Simulation summary

When K2AuCuS2 in C2/m is calculated with DFT (PBEsol), the electron effective mass is 0.32 m_e.
When Al$_{2}$SiSe in I$\bar{4}$2d, No. 122 is calculated with DFT-LDA, the electron effective mass is 0.34 m_e.
We ran r2SCAN meta-GGA on ordered AlAs$_{0.5}$Sb$_{0.5}$ in C222, No. 21 and found that its electron effective mass is 0.26 m_e.
We ran HSE06 hybrid DFT on ZrSi$_{2}$C$_{3}$ in Imm2, No. 44 and found that its electron effective mass is 0.34 m_e.
When RbSc$_{2}$Br$_{7}$ in Cmmm, No. 65 is calculated with r2SCAN meta-GGA, the electron effective mass is 1.16 m_e.
When LiAgS in F$\bar{4}$3m, No. 216 is calculated with DFT-LDA (remark: doubtful: the gap is so narrow that the bands may be inverted), the electron effective mass is 0.05 m_e.
We ran DFT (PBEsol) on ordered KMg$_{0.5}$Zn$_{0.5}$F$_{3}$ in Fm$\bar{3}$m, No. 225 and found that its electron effective mass is 0.51 m_e.
We ran r2SCAN+rVV10 on RbAuSeS in Pmc2$_{1}$, No. 26 and found that its electron effective mass is 0.64 m_e.